Calculated properties

| compound | space group | functional | remark | result |
|---|---|---|---|---|
| interface between TiN(001) and Si-terminated La₂SiO₅(010) | - | r2SCAN+rVV10 with HSE06 band edges | - | electron barrier height 1.20 eV |
| cubic Ir(110)/pyrite-type RuTe₂(110) interface | - | r2SCAN+rVV10 | - | minimum distance across the interface d_min 2.45 Å; interface dipole 0.524 eV |
| chalcopyrite MgSiAs2 | I-42d | r2SCAN+rVV10 | - | atomic volume 23.2 Å^3/atom |
| R-3c Al2O3(0001) on Fm-3m PbS(111) | - | r2SCAN+rVV10 with HSE06 band edges | - | VBO (film − the substrate) -3.99 eV; CBO (film − the substrate) 3.76 eV |
| cubic PbSe(111)/orthorhombic FeP₂(010) interface | - | r2SCAN+rVV10 | - | interfacial work of separation 0.474 J/m^2; minimum distance across the interface d_min 2.85 Å; interface dipole -1.24 eV |
| cubic InAs(100)/orthorhombic PtGeSe(010) interface | - | r2SCAN+rVV10 | - | interfacial work of separation 0.871 J/m^2; minimum distance across the interface d_min 2.73 Å; interface dipole -1.09 eV |
| BN/PtSeS heterobilayer | - | r2SCAN+rVV10 with HSE06 band edges | this method failed a lab check: barrier for holes | VBO (bottom layer − the top layer) 0.0144 eV |
| cubic YP(100)/tetragonal CaHI(001) interface | - | r2SCAN+rVV10 | this method failed a lab check: work of separation | interfacial work of separation 0.445 J/m^2 |
| fcc Au(111) contact to rhombohedral NdAlO₃(112̄0) | - | r2SCAN+rVV10 with HSE06 band edges | this method failed a lab check: a barrier's change between two metals on one substrate; 4f levels left out | electron barrier height 2.32 eV; hole barrier height 3.36 eV |
| rhombohedral In₆WO₁₂(123̄1̄)/hexagonal MoTe₂(0001) interface, fit 2 | - | r2SCAN+rVV10 | - | interfacial work of separation 0.516 J/m^2; minimum distance across the interface d_min 3.13 Å; interface dipole 0.565 eV |
| hcp Tl(0001)/D88 Ti₅Si₃(0001) interface, fit 3 | - | r2SCAN+rVV10 | - | interfacial work of separation 1.90 J/m^2; minimum distance across the interface d_min 2.86 Å; contact potential V_c 0.645 eV |
| interface between Mo(110) and CaO(001) | - | r2SCAN+rVV10 with HSE06 band edges | - | electron barrier height 2.21 eV |
| Fm-3m Ag(111) on R-3 CrI3(0001) | - | r2SCAN+rVV10 with HSE06 band edges | this method failed a lab check: a barrier's change between two metals on one substrate | electron barrier height 0.554 eV; hole barrier height 0.925 eV |
| Cu₆InGe (copper indium germanide) | Pmm2 | r2SCAN+rVV10 | - | shear modulus 49 GPa; E 131 GPa |
| InPSb (Sb fraction 0.1875)–AlGaSb (Al fraction 0.875) heterointerface, (001) orientation, at the in-plane lattice constant of In₀.₁₂₅Al₀.₈₇₅Sb | - | HSE06 + spin-orbit coupling | - | CBO (second layer − the first layer) 1.03 eV; VBO (first layer − the second layer) -0.148 eV; calculated bandgap of the first layer 0.492 eV; calculated bandgap of the second layer 1.38 eV |
| orthorhombic Nb₃B₄(001)/rhombohedral MgPSe₃(0001) interface | - | r2SCAN+rVV10 | this method failed a lab check: work of separation | interfacial work of separation 2.76 J/m^2 |